When perovskite NaOsO₃ is calculated with RPBE (remark: in its own antiferromagnetic order), the net moment is 0.0 μB/atom.